{"compound": "RuIr intermetallic", "space_group": "P-3m1, trigonal", "system": "biaxially strained by -3% in the (0001) plane, cell otherwise fixed", "method": "r²SCAN", "remark": "doubtful: the average over energy may be far from the value at the Fermi level itself, and can even change the other way", "density of states within about 0.2 eV of the Fermi level [states/eV per atom]": 0.802}
{"compound": "TiNbRu2Co2", "space_group": "Imm2", "method": "LDA", "density of states within about 0.2 eV of the Fermi level [states/eV per atom]": 1.246}
{"compound": "In2Al2PAs3", "space_group": "Cmmm", "system": "at 2 GPa", "method": "HSE06", "density of states within about 0.2 eV of the Fermi level [states/eV per atom]": 0.372}
{"compound": "Co2Pt2Ni3", "space_group": "R-3m", "system": "-3.6% uniaxial strain along [1-100], other dimensions held", "method": "r²SCAN", "density of states within about 0.2 eV of the Fermi level [states/eV per atom]": 1.003, "spin polarisation near the Fermi level [%]": -71.49, "largest spin moment on one atom [μB]": 2.025, "energy relative to the unstrained cell [meV/atom]": 22.67, "uniaxial stress, positive in tension [GPa]": -17.42}
{"compound": "Au₄Ga₃P₃ (gold gallium phosphide)", "space_group": "P3m1, trigonal", "method": "revTPSS", "density of states within about 0.2 eV of the Fermi level [states/eV per atom]": 0.330}
{"compound": "ErTiSi (erbium titanium silicide)", "space_group": "P4/nmm, tetragonal", "system": "(110) biaxial strain, ε = +2.4%", "method": "HSEsol", "remark": "doubtful", "density of states within about 0.2 eV of the Fermi level [states/eV per atom]": 0.453}
{"compound": "SrPbO₃ (strontium lead oxide)", "space_group": "Pm-3m, cubic", "method": "WC", "density of states within about 0.2 eV of the Fermi level [states/eV per atom]": 0.227}
{"compound": "CoAu₆In₂ intermetallic", "space_group": "C2/m, monoclinic", "method": "OFR2", "density of states within about 0.2 eV of the Fermi level [states/eV per atom]": 0.331, "spin polarisation near the Fermi level [%]": -12.05, "largest spin moment on one atom [μB]": 1.808}